Computed values

formula & symmetry & case & theory & remark & result \\
\hline
Li$_{2}$O & #136 & +3% biaxial strain parallel to (001) & rigid-ion Morse (force field) & - & ΔE vs. the undeformed cell 5.999 meV/atom; average in-plane normal stress (+ tensile, − compressive) 3.180 GPa \\
Ba$_{4}$Se$_{3}$Te & #139 & - & GGA-PBEsol & - & elastic stiffness c13 12.35 GPa; elastic stiffness c33 89.80 GPa; elastic stiffness c44 14.13 GPa; Poisson's ratio (Voigt–Reuss–Hill average) 0.263; longitudinal acoustic velocity (polycrystalline average) 3.582 km s⁻¹; transverse sound velocity v$_{t}$ of the polycrystalline aggregate 2.033 km s⁻¹ \\
Mo2ReS5Te & Cm & - & rVV10 & - & E$_{f}$ -0.65 eV/atom \\
epsilon-OTi & - & - & HISS & without LO-TO splitting & highest Γ-point phonon frequency 618 cm-1 \\
As$_{2}$LaRhRu & #119 & - & HSE06 & without LO-TO splitting & highest Γ-point phonon frequency 275 cm-1 \\
GeMg$_{2}$O$_{6}$Si & #12 & - & MACE-MPA-0+D3(BJ) (machine-learned potential) & - & transverse sound velocity v$_{t}$ of the polycrystalline aggregate 4.494 km s⁻¹; Debye temperature from elastic constants 725.7 K \\
AsCu$_{3}$S$_{4}$ & #121 & under uniaxial strain of +2% in the [100] direction & MACE-MPA-0 (machine-learned potential) & - & lowest zone-center optical phonon frequency (negative if imaginary) 77.13 cm-1 \\
AlInP$_{2}$ & #115 & -3% biaxial strain parallel to (100) & r²SCAN & doubtful & ε$_{s}$ 10.7 \\
Ir$_{2}$PtRh$_{3}$Ti$_{2}$ & #69 & - & r²SCAN & - & DOS within ~0.4 eV of E$_{F}$ 0.645 states/eV per atom; ω$_{max}$(Γ) of the simulation cell 257.2 cm-1; mixing energy relative to TiIrPt$_{2}$ and TiIrRh$_{2}$ in the P4/mmm structure -21.23 meV/atom \\
Mg3HgSe4 & P-43m & +0.8% biaxial strain in the (111) plane & r²SCAN & without LO-TO splitting & highest Γ-point phonon frequency 296 cm-1 \\
Al$_{3}$BaGaO$_{8}$Sr & #143 & - & r²SCAN & - & E$_{f}$ -3.11 eV/atom \\
Au$_{2}$Cu$_{2}$In$_{2}$PdPt & #21 & - & PET-MAD-S 1.6 (machine-learned potential) & - & shear modulus (VRH average) 29.78 GPa; E$_{Hill}$ 82.91 GPa; ω$_{max}$(Γ) of the simulation cell 187.1 cm-1; mixing energy relative to PtAuCuIn and PdAuCuIn in the I-4m2 structure -1.101 meV/atom; Poisson's ratio (Voigt–Reuss–Hill average) 0.392; longitudinal acoustic velocity (polycrystalline average) 3.507 km s⁻¹ \\
Al5P3As2 & R3m & +2.4% biaxial strain in the (0001) plane, other dimensions held & PET-OMat-S (machine-learned potential) & - & ΔE vs. the undeformed cell 13.96 meV/atom; average in-plane normal stress (+ tensile, − compressive) 4.060 GPa \\
BeCdHgS3 & P3m1 & - & LDA & - & E$_{f}$ -0.60 eV/atom \\
Ag$_{2}$Ta & #63 & - & optPBE-vdW & - & DOS within ~0.2 eV of E$_{F}$ 0.675 states/eV per atom \\
Au$_{2}$NiPt & #10 & - & LDA & - & magnetic moment 0.10 μ_B/atom \\
Al$_{3}$N$_{4}$Sc & #6 & +3% equibiaxial strain in (100), other strain components zero & DD-RSH-CAM & - & calculated smallest direct gap 4.840 eV \\
LiZn$_{3}$Zr$_{4}$ & #123 & - & GGA-PBEsol & - & calculated band gap 0.00 eV \\
O$_{6}$Sb$_{2}$SnSr & #146 & under uniaxial strain of +4.5% in the [0001] direction & LDA & - & calculated smallest direct gap 2.964 eV \\
CdHfNa$_{2}$Se$_{2}$Te$_{2}$ & #42 & - & r2SCAN+D3(BJ) & - & E$_{f}$ -0.98 eV/atom \\
Br$_{6}$KSn$_{2}$Tl & #146 & - & SOGGA & without LO-TO splitting & highest Γ-point phonon frequency 151 cm-1 \\
SrCa2S3 & P-3m1 & - & r²SCAN & - & B$_{0}$ 58 GPa \\
CMoNTi$_{3}$ & #38 & - & GGA-PBEsol & - & DOS within ~0.2 eV of E$_{F}$ 0.558 states/eV per atom \\
GaMnO$_{3}$ & #194 & at the lattice parameters of NiGaO$_{3}$ & CHGNet 0.3.0 (machine-learned potential) & without LO-TO splitting & highest Γ-point phonon frequency 595 cm-1 \\
Bi$_{2}$MgRb$_{2}$Sr & #115 & at the lattice parameters of Cs$_{2}$SrMgBi$_{2}$ & HSE06 & without LO-TO splitting & highest Γ-point phonon frequency 172 cm-1 \\
BaAu2GaGe & I-4m2 & - & GGA-PBEsol & - & calculated band gap 0.00 eV \\
Hf2TiPt9 & P-3m1 & - & r²SCAN & - & volume 15.8 Å3/atom \\
F$_{3}$Pt & #167 & - & GGA-PBEsol & - & DOS within ~0.2 eV of E$_{F}$ 0.733 states/eV per atom \\
Cl$_{6}$InK$_{2}$Tl$_{3}$ & #5 & - & PET-OMAD-S (machine-learned potential) & - & E$_{f}$ -1.27 eV/atom \\
STeTl & #1 & +2.25% equibiaxial strain in (001), other strain components zero & GGA-PBEsol & - & lowest zone-center optical phonon frequency (negative if imaginary) 32.58 cm-1 \\
As$_{2}$Ga$_{7}$P$_{5}$ & #160 & - & r²SCAN & - & E$_{f}$ -0.50 eV/atom \\
ScCa2BiO6 & R3 & - & mBEEF & - & CBM effective mass 0.89 m₀ \\